DFT results

Calculations on rhombohedral Ca2PI (space group R-3m) with HSE06 yield a magnetic moment of 0.00 Bohr magnetons per atom.
With r2SCAN+rVV10, we obtain for cubic CsCuCl2 (space group Pa-3) a magnetic moment of 0.00 Bohr magnetons per atom.
With r²SCAN, we obtain for Ag4PbCu2O8 (space group I4/mmm) a magnetic moment of 0.00 Bohr magnetons per atom.
Calculations on orthorhombic CrSbTe (space group Pca2_1) with r2SCAN+rVV10 yield a magnetic moment of 1.00 Bohr magnetons per atom.
Calculations on monoclinic CrSbF8 (space group C2/c) with r2SCAN+U (remark: the magnetic order is undecided) yield a magnetic moment of 0.30 Bohr magnetons per atom.
With r²SCAN, we obtain for rhombohedral Pd3Tl2TeS (space group R3m) a magnetic moment of 0.00 Bohr magnetons per atom.
Calculations on cubic MnPdSn (space group F-43m) with r²SCAN yield a magnetic moment of 1.35 Bohr magnetons per atom.
With PBE, we obtain for Mn3FeF10 (space group P-1) a magnetic moment of 0.64 Bohr magnetons per atom.
With r2SCAN+rVV10, we obtain for hexagonal CsCdP (space group P6_3/mmc) a magnetic moment of 0.00 Bohr magnetons per atom.
With r2SCAN+rVV10, we obtain for monoclinic (H3O)4K3Na(SO4)4 (space group Pc) a magnetic moment of 0.00 Bohr magnetons per atom.
With r2SCAN+rVV10, we obtain for monoclinic Cd2P3I (space group C2/c) a magnetic moment of 0.00 Bohr magnetons per atom.
Calculations on orthorhombic NdCrS3 (space group Pnma) with r²SCAN (remark: 4f moments left out) yield a magnetic moment of 0.00 Bohr magnetons per atom.
With r²SCAN, we obtain for ScAlSi (space group F-43m) a magnetic moment of 0.00 Bohr magnetons per atom.
Calculations on tetragonal RbNaTe (space group P4/nmm) with PBE yield a magnetic moment of 0.00 Bohr magnetons per atom.
Calculations on InAlN2 (space group I-42d) with r²SCAN yield a magnetic moment of 0.00 Bohr magnetons per atom.
With PBE, we obtain for antiperovskite K3OCl a magnetic moment of 0.00 Bohr magnetons per atom.